DFT results

| Compound | Functional | Remark | per-path rate constant for adatom exchange with a surface atom at 25 °C [s⁻¹] | per-path rate constant for adatom exchange with a surface atom at 100 °C [s⁻¹] | per-path rate constant for adatom exchange with a surface atom at 250 °C [s⁻¹] | per-path rate constant for adatom exchange with a surface atom at 400 °C [s⁻¹] |
|---|---|---|---|---|---|---|
| individual Mo atom on the (100) surface of Cu | transition-state theory on r2SCAN+rVV10 | this method missed its lab check on barriers; the prefactor is assumed, and may be tenfold off | 0.00033 | 0.52 | 2300 | 240000 |